At the PET-OMat-S (machine-learned potential) level, a (100)-oriented surface of In3AsSb2 (I-4m2, No. 119) (film thickness 6.9 Å) shows a surface energy of 0.4 J/m².
According to DFT-PBE, a (110)-oriented surface of α-MoB (film thickness 6.6 Å) (remark: doubtful: it includes the strain energy of another functional's geometry) has a surface energy of 2.7 J/m².
At the EAM (force field) level, a (0001)-oriented surface of hcp Ru (film thickness 12.7 Å) shows a surface energy of 3.0 J/m².
At the PET-OMat-S (machine-learned potential) level, a (010)-oriented surface of ZrGe2 (zirconium germanide) (Cmcm, No. 63) (film thickness 7.4 Å) shows a surface energy of 1.2 J/m².
According to WC, a (001)-oriented surface of TaB (tantalum boride) (Cmcm, No. 63) (film thickness 7.9 Å) (remark: doubtful: it includes the strain energy of another functional's geometry) has a surface energy of 3.7 J/m².
According to vdW-DF-C09, a (110)-oriented surface of zinc-blende BP (film thickness 6.4 Å) (remark: doubtful: it includes the strain energy of another functional's geometry) has a surface energy of 2.4 J/m².
According to rSCAN, a (111)-oriented surface of fcc Al (film thickness 13.8 Å) has a surface energy of 0.9 J/m². Measurements on Al (Fm-3m) find a mean surface energy of 1.14 J/m² (at 23-32% of melting temperature, possibly oxidized surface, void annealing).
At the DFT-PBEsol level, a (100)-oriented surface of InGaP2 (indium gallium phosphide) (Pmn21, No. 31) (film thickness 10.0 Å) shows a surface energy of 0.7 J/m².
According to WC, a (010)-oriented surface of Sn2Pb3Se2Te3 (Imm2, No. 44) (film thickness 12.5 Å) (remark: doubtful: it includes the strain energy of another functional's geometry) has a surface energy of 0.2 J/m².
At the DFT-PBE level, a (0001)-oriented surface of intermetallic FeCo2 (P-3m1, No. 164) (film thickness 12.3 Å) shows a surface energy of 2.2 J/m².
According to RPBE, a (110)-oriented surface of HfZrO4 (hafnium zirconium oxide) (I41/a, No. 88) (film thickness 3.6 Å) (remark: doubtful: it includes the strain energy of another functional's geometry) has a surface energy of 0.6 J/m².
According to DFT-PBE, the (100) surface of BiCuSeO (P4/nmm) (5.9 Å film) has a surface energy of 0.5 J/m².